First-principles data

Compound	Symmetry	Theory	Correction by AFQMC to the volume [%]
spinel Mg2GeO4	-	AFQMC on the volume (against r2SCAN)	0.2
Ag2 B1 In1 O4	I-4	AFQMC on the volume (against r2SCAN)	-0.6
Ga2 O7 Si2	P21/c	AFQMC on the volume (against r2SCAN)	0.5